Calculated properties

the (010) LaCrOSe2 surface in C2/m (film 7.7 angstroms in thickness) was studied in HSE06 hybrid DFT, where its largest atomic spin magnetic moment equals 3.532 Bohr magnetons.
Within DFT (PBEsol), FePt4Pd in P4/mmm is found to have a lowest optical-branch frequency at the BZ center (negative for an imaginary mode) of 58.14 cm^-1.
Ga substituting for Cu in La2CuO4 in Cmce (1 in 4) was studied in PET-OMat-S (machine-learned potential), where its ΔE_sub equals -2.1 eV.
Within HSE06 hybrid DFT, the (110) surface of W5Mo in P4/mmm (8.9 Å film) is found to have an E_vac − EF of 5.0 eV.